Computed values

PdRh$_3$ [P$\bar{6}$m2] | rSCAN (remark: doubtful: it includes the strain energy of another functional's geometry) | heat of formation: 0.08 eV atom⁻¹
HfNbVN$_3$ [Cm] | r2SCAN+SOC | heat of formation: -1.32 eV atom⁻¹
Ba$_2$SnO$_4$ [Pbam] | r2SCAN+D3(BJ) | heat of formation: -2.52 eV atom⁻¹
LuTiGe [P4/nmm] | DFT-PBEsol | heat of formation: -0.74 eV atom⁻¹